First-principles data

Within HSEsol, Co2AlSi2 (space group P-3m1) is found to have a near-Fermi-level density of states (DOS, window half-width ≈ 0.4 eV) of 0.234 states/eV per atom. Within v2-sregTM, 4Hb-tantalum disulfide (space group P63/mmc, no. 194) is found to have a near-Fermi-level density of states (DOS, window half-width ≈ 0.4 eV) of 0.518 states/eV per atom. Within PBEsol, substitutional Sb on the Sn site (site 1 of 3) in monoclinic C2Ge7Sn3 (space group Cm, no. 8) (substitution level 1/9) is found to have a near-Fermi-level density of states (DOS, window half-width ≈ 0.4 eV) of 0.203 states/eV per atom. orthorhombic KMnO5Y2 (space group Immm, no. 71) was studied in r2SCAN, where its near-Fermi-level density of states (DOS, window half-width ≈ 0.4 eV) equals 0.167 states/eV per atom, its DOS spin polarization near E_F equals 100 % and its largest local spin magnetic moment μ_spin equals 3.401 Bohr magnetons.